Simulation summary

Within PBEsol+D3(BJ), InAlPAs (R3m, #160) (+3% biaxial strain in the (0001) plane, other dimensions held) is found to have an energy difference ΔE with respect to the unstrained lattice of 21.35 meV per atom and a half-trace of the in-plane stress tensor (compression negative) of 4.605 GPa.